At the r²SCAN level, tungsten segregated at the Cu(111)∥Ru(0001) coincidence interface (A = 0.72 nm² per solute, coincidence lattice of 13:12 surface meshes, azimuthal rotation 16.1°, Ru strained by -2.7% and -2.7%) (remark: this method missed its lab check; an idealized interface, with no sites tried inside the Ru; the conductor would break within itself first) shows a Rice-Wang change in cleavage work per impurity atom (negative when embrittling), impurity left on the Ru side of the cleaved interface of 1.00 eV and a ΔW$_{sep}$ (solute on the Ru fracture surface) of 0.22 J m-2.
According to rev-vdW-DF2, CH3C(O)2CHCO adsorbed on Rh(100) has a shortest O–Rh bond length between adsorbate and surface of 1.98 Å, a shortest C–Rh bond length between adsorbate and surface of 2.00 Å, a longest C–C bond in the adsorbed species of 1.53 Å and a longest C-O bond length in the adsorbate of 1.49 Å.
According to r2SCAN+rVV10//rev-vdW-DF2, the reaction Ni(iPr-amd)2* → Ni(iPr-amd)* + iPr-amd* on Al/Ni-terminated NiAl(110) precovered with 1.8 CH3CH(CH2)CH3 per nm² (1.64 nm² cell, iPr-amd: N,N'-diisopropylacetamidinate) (remark: the same calculation in rev-vdW-DF2 missed its lab check on clean surfaces' barriers; the barrier may be far too high, as the path may not begin at the reactant's lowest pose; the surface itself rearranges; the layer rearranges into a higher form than its reference, and a lower one may exist; the clean surface was searched harder than the layer; it binds differently on the clean surface) has a TS energy shift, covered minus clean surface, gas-referenced of 1.92 eV.
At the HSE06 level, a Sb atom occupying a Si lattice site complexed with a Si vacancy defect in zinc blende SiGe (chemically ordered alloy, total spin moment of 1 μ_B in the 0 charge state and 2 μ_B in the -1 charge state) (remark: the same atoms are lower as another defect; the spin is unsure; such barriers missed their lab check, and real ones can be far lower) shows a Marcus barrier for conduction-band electron capture by the 0 charge state of 0.52 eV and a hole capture barrier from Marcus theory (initial charge state -1) of 0.34 eV.
According to transition-state theory with Eckart tunneling on ωB97M-V//ωB97X-D3(BJ), the gas-phase oxidative addition RhCl(PF3) + CH3OH → RhH(CH3O)Cl(PF3) (remark: this method missed its lab check on rates; needs a change of spin, so may be far slower; another path, which needs no crossing of spins, may set the rate; may be far slower at low pressure) has a log10 of the ratio of the singlet-path reaction rate to the collision rate at 100 °C in the high-pressure limit of -9.6, a log10 of the ratio of the singlet-path reaction rate to the collision rate at 200 °C in the high-pressure limit of -8.9, a log10 of the ratio of the singlet-path reaction rate to the collision rate at 300 °C in the high-pressure limit of -8.3 and a log10 of the ratio of the singlet-path reaction rate to the collision rate at 400 °C in the high-pressure limit of -7.9.
At the DD-PBE0 level, one added water molecule (whole or as two hydroxyls) in amorphous In-Zn oxide (In:Zn = 2:1) (mean over sites beside voids) (remark: a learned potential made the glass; not checked against measurements, and a related check on crystals missed) shows an energy of two hydroxyls relative to the intact molecule of -0.64 eV.
According to PBEsol ΔSCF on r2SCAN+rVV10 geometries, a surface Hf atom (bonded to 3 O and 4 F, and to F of the adsorbate; 2.1 Å below the adsorbate-free surface's top heavy atom) beside intact adsorbed ClF3 on F-terminated m-HfO$_{2}$($\bar{1}$11) (18.3 F nm⁻²) (coverage = 0.76/nm2) (remark: its lab check passed, but had no case like this; the surface is metastable, as it has a lower form; partly dissociated, with a bond stretched by over 18%; a bond of the surface opens; less sure for a transition metal in a compound) has a XPS chemical shift of Hf 4f7/2 from the substrate component of 0.96 eV.
At the PBE0-D3(BJ)//ωB97X-D3(BJ) level, the reactant complex of the gas-phase oxidative addition Ru(cod)(CO)2 + H2O → RuH(cod)(OH)(CO)2 (singlet; cod: 1,5-cyclooctadiene) (remark: not checked against measurements) shows a relative enthalpy at 298 K (vs. separated reactants) of -24.6 kJ/mol.
At the LAK on r2SCAN geometries level, an O atom (bonded to 3 In and 1 Zn; 3.01 Å from the defect) at an O vacancy with one H 2.7 Å away (charge -1; as H on metal; the missing O was bonded to 4 In; the metals nearest to the vacant site are In at 1.9 Å, In at 2.3 Å, In at 2.6 Å, In at 2.7 Å and In at 2.8 Å) in amorphous 3:1:1 indium-gallium-zinc oxide (remark: such values missed their lab check; a learned potential made the glass; it may ionize in a larger cell; metals trap two of the electrons, and in HSE06 such forms are almost never as stable as charge +1; the sign means little, as η is near 1) shows a ¹⁷O quadrupole coupling C_Q (eQV_zz/h) of 2.46 MHz.
According to r2SCAN+rVV10, Y/H co-substituted polar orthorhombic Hf$_{0.5}$Zr$_{0.5}$O$_{2}$, Y at 3.12% of the cation sublattice and H at 1.56% of the anion sublattice (stress-free boundary conditions, one quasirandom Zr$_{16}$Hf$_{15}$YO$_{63}$H simulation cell, whole-cell polarization switching that swaps polar and spacer layers) (remark: another path to the same state is lower) has a V‡ per cation site of 35.96 Å^3 and a calculated electronic band gap (at the transition state) of 4.92 eV.
At the HSE06 level, a Zn atom occupying an In lattice site complexed with an interstitial F atom in bixbyite In$_{2}$O$_{3}$ (Ia$\bar{3}$, no. 206) (most stable configuration of each charge state) (remark: the pair may not be bound; not checked against measurements) shows a (-2/-1) level relative to the valence band maximum of 1.70 eV, a pressure coefficient of ε(-1/-2) − E$_{V}$ of 1 meV/GPa and a d(E$_{C}$ − E$_{T}$)/dp, -1/-2 level of 36 meV/GPa.
According to r2SCAN on HSE06 geometries, a S atom occupying an O lattice site complexed with a Zn vacancy defect in ZnO (charge -1, spin 1/2, about Cs symmetry, nucleus: Zn with 4 O at 1.90 to 2.03 Å, 4.14 Å from the atom with the most spin, mean of 2 alike) (remark: this charge is never the stable one; the isotropic part lacks core polarization) has an isotropic part of the zinc-67 hyperfine coupling of -4.78 MHz and a ⁶⁷Zn anisotropic hyperfine constant b (A∥ = a + 2b) of -0.58 MHz.
According to HSE06, a Nb atom occupying a Zr lattice site in monoclinic ZrO$_{2}$ (P2$_{1}$/c, no. 14) (charge 0, spin 1/2, about C1 symmetry, nucleus: O with 1 Nb at 2.13 Å and 3 Zr at 2.16 to 2.27 Å, 2.13 Å from the atom with the most spin) has a ¹⁷O A$_{iso}$ of 1.38 MHz, an anisotropic ¹⁷O hyperfine coupling constant b (A∥ = a + 2b) of -2.99 MHz, an integrated spin magnetization in the atom's Voronoi volume of 0.025 electrons and a spin-up minus spin-down p occupation in the atom's PAW sphere of 0.003 electrons.
At the r2SCAN-D4//ωB97X-D3(BJ) level, an intermediate of the gas-phase reaction Mo(N(CH3)2)4 + Si(NH2)4 → Mo(N(CH3)2)3(NH2) + Si(NH2)3(N(CH3)2) (singlet, with both the old and the new bonds; second reactant: a molecular model of an amino group; surface modeled: silicon nitride) (remark: not checked against measurements; spin-contaminated) shows a relative enthalpy at 298 K (vs. separated reactants) of 7.1 kJ/mol.
At the HSE06 level, Pt on Si's site next to Se on Si's site in diamond cubic Si (Fd-3m) (charge +1, spin 1/2, about C1 symmetry, nucleus: Se with 3 Si at 2.43 Å and 1 Pt at 2.52 Å, part of the defect, 2.52 Å from the atom with the most spin) (remark: sensitive to the k-mesh; rough, as it's sensitive to the k-mesh; the isotropic part lacks core polarization; in a test radical the isotropic part was over 25% off the all-electron value) shows a principal value of A(⁷⁷Se) with the smallest absolute value of -23.7 MHz, a ⁷⁷Se A-tensor principal component (middle by magnitude) of -26.2 MHz and a principal value of A(⁷⁷Se) with the largest magnitude of -35.5 MHz.
According to r2SCAN+rVV10, the band of the antisymmetric Si-N stretch of N bonded to Hf and two Si (one mode per cell) at the reacting site before the step N-H* + N-HfCl3* → (N)2HfCl2* + HCl (earlier: HfCl4 binds at N-H and loses Cl as HCl) on β-Si3N4(0001) with 6.0 NH2 and 6.0 NH per nm² (1.5 nm² cell) (remark: such values missed their lab check in r2SCAN+rVV10) has a wave number (harmonic) of 1045 1/cm and a harmonic frequency with H replaced by D of 1044 1/cm.
At the HSE06 on r2SCAN geometries level, Mn on In's site at the In core of the 90° Shockley partial in InP (F-43m) (Burgers vector 1/6⟨112⟩, line along ⟨110⟩, glide plane (111), core structure: glide set, with the double-period reconstruction, one defect per 16.7 Å of line) (remark: not checked against measurements; includes the potential of a charged line, which depends on the cell) shows a charge transition level ε(+1/-1) at the dislocation core, relative to the bulk VBM of 1.27 eV.
At the r2SCAN ΔSCF on r2SCAN+rVV10 geometries level, an Al atom (in C2H6Al; bonded to 2 C, and to 3 Ir of the surface) of the adsorbed product of the step AlHMe2 → AlMe2* + H* on clean Ir(111) (coverage = 0.98/nm2) (remark: its lab check passed, but had no case like this; its calibration, in a metal, may not carry over; the product may have lower forms) shows an Al 2p3/2 binding energy (referenced to the Fermi level, calibrated to one measured line) of 72.57 eV.
According to HSE06 on r2SCAN geometries, an O atom (bonded to 3 In and 1 Zn; 3.64 Å from the defect) at an O vacancy (charge +2; the missing O was bonded to 2 In and 2 Zn; nearest metals Zn at 2.4 Å, In at 2.6 Å, Zn at 2.6 Å, In at 2.7 Å and In at 3.3 Å) in amorphous 5:1:3 indium-gallium-zinc oxide (remark: such values missed their lab check; a learned potential made the glass; includes a lasting rearrangement of the glass; the sign means little, as η is near 1) has a ¹⁷O quadrupole coupling C_Q (eQV_zz/h) of 3.77 MHz.
According to rev-vdW-DF2, a vacancy of Pt beside an adatom of H in free-standing monolayer 1T-PtSe2 (remark: depends on the cell's size; the same atoms are lower as another defect; a lower bound, as the guest's own compounds aren't counted; not checked against measurements) has a neutral-state formation energy, Pt-rich, relative to H$_{2}$ gas for H of 2.86 eV and a neutral-state formation energy, Se-rich, relative to H$_{2}$ gas for H of 1.98 eV.
According to HISS, near-interface N_O plus H in an a-Al$_{2}$O$_{3}$/a-InGa$_{3}$Zn$_{2}$O$_{8}$ stack (a-InGa$_{3}$Zn$_{2}$O$_{8}$ side of interface 1, d = 0.2 Å) (remark: one site in one model; includes a wider rearrangement of the stack; an unsure charge correction; the passivant doesn't stay bonded at the defect; not checked against measurements) has an E$_{b}$(H) at constant q = +4 (vs. free H atom, E$_{b}$ > 0 means bound) of 4.12 eV.
At the rev-vdW-DF2 level, NiCl adsorbed on Si-terminated NiSi2(111) precovered with 8.7 Cl per nm² (1.15 nm² cell) (remark: the surface itself rearranges; the layer rearranges into a higher form than its reference, and a lower one may exist) shows a shortest Ni–Si bond length between adsorbate and surface of 2.16 Å, a shortest bond from adsorbate Ni to surface Ni of 2.44 Å, a shortest Cl–Si bond length between adsorbate and surface of 2.17 Å and an intra-adsorbate Ni–Cl bond length of 2.45 Å.
According to LC-ωPBE-D3(BJ)/SMD//B3LYP-D4, the reaction of H$_{3}$O⁺(aq) with the HfO$_{2}$ model cluster Hf(OH)$_{3}$-OHf(OH)$_{3}$ that hydrolyzes the Hf–O bond (4 additional explicit water molecules, 1 M etchant, hydrolysis) (remark: this method missed its lab check; the metal has fewer neighbors than in many solids, so may react far more easily than its film; the metal may hold too few waters; ωB97M-V's barriers on metals are below measured ones; forms with a further bridge, which can be much lower, were left out) has a Gibbs free energy barrier at 25 °C (largest rise from the reactants or any preceding minimum) of 59.5 kJ/mol and a log10 of the pseudo-first-order Eyring rate constant per bond in s⁻¹ at 25 °C and 1 mol/L etchant of 2.4.
According to PBEsol at r2SCAN's lattice, Ti on Al's site next to interstitial H in wurtzite AlN (P63mc) (charge -1, Cs symmetry) has a H-Ti bond distance at the defect site of 1.732 Å.
At the r2SCAN+rVV10 level, the band of the in-plane vibration of H bonded to three Mo (mixed with the up-and-down vibration of H bonded to three Mo; the higher in wavenumber of 2 such; one mode per cell) at the reacting site after the step N2H4 → NHNH2* + H* (N2H4 dissociates at a bond to H) on half a monolayer of O in threefold-hollow sites on Mo(110), 2×1 (1.1 nm² per periodic cell) (remark: such values missed their lab check in r2SCAN+rVV10; the product may have lower forms) shows a wave number (harmonic) of 907 1/cm and a harmonic frequency with H replaced by D of 642 1/cm.
At the HSE06 on r2SCAN geometries level, a Ga atom (bonded to 4 O; 3.23 Å from the defect) at an O vacancy (charge +2; the missing O was bonded to 1 In, 1 Ga and 1 Zn; nearest metals In at 2.3 Å, Zn at 2.7 Å, Zn at 2.7 Å, Ga at 3.2 Å and Ga at 3.4 Å) in amorphous 4:2:3 indium-gallium-zinc oxide (remark: such values missed their lab check; a learned potential made the glass; includes a lasting rearrangement of the glass) shows a ⁷¹Ga C_Q of -22.2 MHz.
According to PBEsol, the band of the antisymmetric N-C stretch of CH3 bonded to N (one mode per cell) at the reacting site after the step SiMe3(NMe2) → SiMe3* + NMe2* on bare InAs(110) surface (1.6 nm² per periodic cell) (remark: not checked against measurements; the product may have lower forms) has an IR intensity per cell with the field normal to the surface of 1.9 km/mol.
At the r2SCAN + harmonic transition-state theory level, an In dangling bond with two As and one O back bonds near the interface between Al$_{2}$O$_{3}$ and In-terminated InAs(001) (0.7 Å into the InAs from interface 2, the lower cation-terminated (001) face of InAs against Al2O3, total charge 0, reaction: In• + NH3 → In-NH2 + H) (remark: one path at one site in one model; the released atom ends up bonded, not free; more than one step, with one saddle converged; a carrier stays in the bands, so the reacting atoms have another charge; only H's modes are counted, with one too many at the saddle; no tunnelling; not checked against measurements) shows a forward H/D kinetic isotope effect at 125 °C of 2.9, a forward H/D kinetic isotope effect at 400 °C of 1.7, a deuterium kinetic isotope effect (k$_{H}$/k$_{D}$) for the backward reaction at 125 °C of 1.1 and a deuterium kinetic isotope effect (k$_{H}$/k$_{D}$) for the backward reaction at 400 °C of 1.0.
At the r2SCAN+rVV10 on r2SCAN geometries level, cleavage on the (10-10) plane of Pd$_{2}$Al$_{3}$ (P$\bar{3}$m1, no. 164) (Strukturbericht D5₁₃, cleavage between adjacent atomic layers 1.22 Å apart (Al termination vs. mixed Pd–Al termination)) (remark: not checked against measurements) shows a relaxed work of separation W$_{sep}$ in the 1×1 surface cell (both surfaces combined) of 3.52 J m-2, an unrelaxed cleavage energy (total for both faces) of 3.81 J m-2 and an ideal cleavage strength (rigid separation, estimated at the opening where the r2SCAN stress peaks) of 21.3 GPa.
According to detailed balance with unit sticking on RPBE//rev-vdW-DF2, (CH3)2NNH2 on Pt(111) (remark: the same calculation in rev-vdW-DF2 missed its lab check on binding energies) has a desorption rate constant at 200 °C, log10(k/s⁻¹) of 11.6, a desorption rate constant at 300 °C, log10(k/s⁻¹) of 12.6 and a desorption rate constant at 400 °C, log10(k/s⁻¹) of 13.2.
According to transition-state theory on r2SCAN+rVV10, Ge adatom (single, isolated) on monolayer h-BN (remark: this method missed its lab check on barriers) has a per-path rate constant for hopping in the lowest-barrier direction at 25 °C of 9.4e+06 s⁻¹, a per-path rate constant for hopping in the lowest-barrier direction at 100 °C of 1.4e+08 s⁻¹, a per-path rate constant for hopping in the lowest-barrier direction at 250 °C of 2.9e+09 s⁻¹ and a per-path rate constant for hopping in the lowest-barrier direction at 400 °C of 1.5e+10 s⁻¹.
At the transition-state theory on HSE06-D3(BJ)//r2SCAN+rVV10 level, the reaction SiH3(NiPr2) → SiH3* + NiPr2* (dissociative adsorption) on uncovered rutile TiO$_{2}$(110) (in-plane supercell area 1.15 nm²) (remark: r2SCAN+rVV10 missed its lab check on barriers; sensitive to the slab's thickness) shows a log10[k(100 °C)/s⁻¹], starting from the adsorbed state of -0.5, a log10[k(200 °C)/s⁻¹], starting from the adsorbed state of 2.3, a log10[k(300 °C)/s⁻¹], starting from the adsorbed state of 4.1 and a log10[k(400 °C)/s⁻¹], starting from the adsorbed state of 5.4.